| Formula | Space group | Case | Functional | Remark | Result |
|---|---|---|---|---|---|
| adsorbate-free Al(111) | - | one impact of a neutral 25 eV Ar atom, θi = 0° from the normal, aim point 0.1 Å off the topmost Al, impact parameter b = 0.10 Å (top Al) and 1.54 Å (Al, 2.5 Å deep), T_slab = 0 K, depth = 0 at the topmost host atom, positive downward | r2SCAN molecular dynamics | one trajectory, not a mean | ΔPE at 1.2 fs -0.03 eV; ΔPE at 7.1 fs 0.06 eV; ΔPE at 13 fs 0.56 eV; ΔPE at 19.1 fs 2.68 eV; ΔPE at 26 fs 11.48 eV; ΔPE at 27.5 fs 10.85 eV |
| magnesia | Fm-3m, #225 | Co_{Mg} defect, total magnetic moment 2 μB for q = +1 and 3 μB for q = 0, metastable configuration at q = +1 | DFT (r2SCAN) | a lower electronic state was found; such barriers missed their lab check, and real ones can be far lower | classical barrier to electron trapping by the defect in charge state +1, from configuration-coordinate curves 1.67 eV; Eb (Marcus), electron capture, q = +1 2.19 eV; classical activation energy for hole capture at charge 0, from the CC diagram 0.00 eV; Marcus barrier height for hole trapping at the defect with charge 0 0.00 eV |